Simulation summary

r2SCAN on r2SCAN+rVV10 geometries predicts that 2H-WSe2 (P63/mmc) with Fe on 4.17% of the W sites (6.7×10²⁰ cm⁻³) (bulk layered crystal, periodic array of neutral dopants, at the undoped r2SCAN+rVV10 lattice, site symmetry -6m2, no spin-orbit coupling) (remark: not checked against measurements; another form is close in energy, and other methods may prefer it) has an energy separation of filled and empty bands in the doped crystal at the calculated k-points of 0.251 eV.
HISS gives the F-decorated V_O near the interface between the (001) face of monoclinic HfO2 and amorphous SiO2 (d_int = 2.0 Å (in a-SiO2, from interface #1)) (remark: one site in one model; not checked against measurements) a passivation reaction energy (negative if exothermic) exchanging atoms with F2 molecules (Fermi level at mid-gap of monoclinic HfO2) of -4.75 eV and a passivation reaction energy (negative if exothermic) from HF, releasing 1/2 H2 (Fermi level at mid-gap of monoclinic HfO2) of -1.71 eV.
ωB97M-V//ωB97X-D3(BJ) predicts that the insertion reaction CuI + SiF2 → Cu(SiF2I) in the gas phase has an Eckart transmission coefficient for the highest-energy transition state at 100 °C of 1, an Eckart transmission coefficient for the highest-energy transition state at 200 °C of 1, an Eckart transmission coefficient for the highest-energy transition state at 300 °C of 1 and an Eckart transmission coefficient for the highest-energy transition state at 400 °C of 1.
RPBE on rescaled r2SCAN geometries predicts that a free-standing 1.14 nm thick (110) film of Cu (space group Fm-3m) (9 atomic layers, with 5.5 F atoms/nm² adsorbed in an ordered layer on the top face) (remark: not checked against measurements) has an E_ads per F atom (vs. ½ F2, negative = exothermic, ZPE excluded) of -2.94 eV.
hybrid DFT (HSE06) gives a substitutional zinc impurity at the silicon site (Zn_Si) in 3C-SiC (space group F-43m) (net magnetization 2 μB (q = 0), 1 μB (q = -1)) (remark: such values missed their lab check) a reorganisation energy λ for q = 0, starting at the q = -1 equilibrium geometry of 0.30 eV, a Huang–Rhys S of the final charge state 0 after a vertical transition at the geometry of charge state -1 of 5.6, an effective phonon energy at charge 0, 0/-1 configuration coordinate of 45 meV, a reorganisation energy λ for q = -1, starting at the q = 0 equilibrium geometry of 0.31 eV, a Huang–Rhys S of the final charge state -1 after a vertical transition at the geometry of charge state 0 of 5.2 and an effective phonon energy at charge -1, 0/-1 configuration coordinate of 51 meV.
DFT (r2SCAN) predicts that a Ga atom (bonded to 6 O; 2.81 Å from the defect) at interstitial H (charge -1; as a hydroxyl; nearest metals Ga at 2.3 Å, Ga at 2.4 Å, Ga at 2.6 Å, Ga at 2.7 Å and Ga at 2.8 Å) in amorphous indium gallium zinc oxide with an atomic ratio of In:Ga:Zn = 1:4:1 (remark: such values missed their lab check; a learned potential made the glass; metals trap two of the electrons, and in HSE06 such forms are almost never as stable as charge +1; includes a lasting rearrangement of the glass) has a C_Q(⁷¹Ga) of 4.6 MHz and a ηQ of 0.74.
rev-vdW-DF2 gives an adlayer of dmap on Al-terminated Ni2Al3(10-11) (1.93 nm² cell, dmap: 1-dimethylamino-2-propoxide) a φ (coverage 2.1 nm⁻²) of 1.92 eV, a mean Bader charge per adsorbate at 2.1 per nm² of -1.09 e, a φ (coverage 2.6 nm⁻²) of 2.61 eV, a mean Bader charge per adsorbate at 2.6 per nm² of -0.97 e, a φ (coverage 4.1 nm⁻²) of 2.84 eV and a mean Bader charge per adsorbate at 4.1 per nm² of -0.92 e.
LAK on r2SCAN geometries predicts that a Ga atom (bonded to 4 O; 2.70 Å from the defect) at an O vacancy holding two H (charge 0; as two H on metals; the missing O was bonded to 2 In and 1 Ga; nearest metals Ga at 1.7 Å, In at 2.2 Å, In at 2.2 Å, In at 3.6 Å and Ga at 3.7 Å) in amorphous In-Ga oxide (In:Ga = 1:1) (remark: such values missed their lab check; a learned potential made the glass) has a C_Q(⁷¹Ga) of -18.4 MHz.
DFT (PBEsol) predicts that the band of the O-H stretch of weakly hydrogen-bonded OH bonded to Si (2 modes per cell) at the reacting site before the step O-HfCl3* + N2H4 → O-HfCl2(NHNH2)* + HCl (earlier: HfCl4 binds at O-H and loses Cl as HCl) on OH-terminated α-cristobalite SiO2(101) with 4.9 single Si-OH groups per nm² (1.6 nm² surface cell) (remark: not checked against measurements) has an IR intensity per cell with the field normal to the surface of 140 km/mol.
PBEsol on HSE06 geometries predicts that a nitrogen–scandium defect pair (N_O–Sc_Hf) in HfZrO4 (space group Pc) (polar orthorhombic phase, Hf and Zr in alternate (001) planes, charge +1, spin 1/2, on the O site with 2 Hf and 1 Zr at a mean 2.11 Å, about C1 symmetry, nucleus: Sc with 6 O at 2.00 to 2.27 Å and 1 N at 2.08 Å, part of the defect, 2.08 Å from the atom with the most spin) (remark: transition-metal guests' couplings missed their lab check) has an isotropic component of the ⁴⁵Sc hyperfine interaction of -7.78 MHz and a (A∥ − a_iso)/2 for the ⁴⁵Sc nucleus of 3.49 MHz.
PBEsol on HSE06 geometries gives a chlorine–yttrium defect pair (Cl_O–Y_Al) in alpha-Al2O3 (space group R-3c) (charge +2, spin 1/2, about C1 symmetry, nucleus: O with 3 Al at 1.86 to 1.94 Å and 1 Y at 2.09 Å, 2.2 Å from the atom with the most spin) a ¹⁷O A_iso of -38.8 MHz, an axial component of the ¹⁷O hyperfine tensor, (A∥ − A_iso)/2 of -30.7 MHz, a ¹⁷O NQCC of -2.37 MHz and a net spin within the atom's Voronoi cell of 0.187 electrons.
PBEsol ΔSCF on r2SCAN+rVV10 geometries gives a C atom (in C4H12N2Sn; bonded to 3 H and N; one of 4 alike) of the adsorbed product of the step O-H* + O-Sn(NMe2)3* → (O)2Sn(NMe2)2* + HNMe2 (earlier: Sn(NMe2)4 binds at O-H and loses NMe2 as HNMe2) on am-InGaZnO4 with a surface OH concentration of 6.9 per nm² (adsorbed at a surface density of 0.86 × 10¹⁴ per cm²) (remark: not checked against measurements; one small patch, and a learned potential made the glass; the surface is metastable, as it has a lower form; the product may have lower forms) a C 1s core-level shift relative to C bonded to 3 H and N in gas-phase Sn(NMe2)4 of -1.05 eV.